We ran HSE06 ΔSCF on r2SCAN+rVV10 geometries on an F atom (bonded to 2 Hf of the surface) of reacted XeF2 (split into Xe (with no bond to the surface) and 2 × F (on Hf)) on amorphous HfO2 surface with OH at an areal density of 6.7 nm⁻² (coverage 0.84 per nm²) (remark: its lab check passed, but had no case like this; one small patch, and a learned potential made the glass; other products may be lower) and found that its core-level F 1s binding energy (from the vacuum level of the adsorbate-free surface, calibrated to one measured line) is 688.89 eV.
When a titanium interstitial in 2H-tungsten diselenide is calculated with DD-RSH-CAM (remark: a lower state may be missing; this method missed its lab check), the highest stable charge is 2 e and the lowest stable charge is 0.00 e.
We ran LAK on r2SCAN geometries on an O atom (neighbours Ga at 1.87 Å (which has 4 O), Zn at 2.00 Å (4 O), Ga at 2.03 Å (5 O), Zn at 2.04 Å (6 O); 2.36 Å from the defect) at interstitial H (charge 0; as H on metal; nearest metals Zn at 1.7 Å, Ga at 1.9 Å, Ga at 2.6 Å, Zn at 2.8 Å and Ga at 3.4 Å) in amorphous Ga-Zn-O with Ga:Zn = 2:1 (remark: a learned potential made the glass; the structure isn't a minimum in HSE06; this form is never the stable one in HSE06) and found that its isotropic ¹⁷O hyperfine coupling is -40.8 MHz, its principal ¹⁷O hyperfine value (smallest in size) is -22.0 MHz, its principal ¹⁷O hyperfine value (middle in size) is -22.3 MHz and its principal ¹⁷O hyperfine value (largest in size) is -78.1 MHz.
We ran rev-vdW-DF2 on Ti_3 on α-cristobalite SiO2(101) with 4.9 F/nm² (unreacted with the surface) (remark: the same calculation in r2SCAN+rVV10 missed its lab check; rests on an intact structure that is metastable against reacting with the surface; the flat form isn't level) and found that its energy of the heaped or upright form less the flat-lying form is -0.03 eV.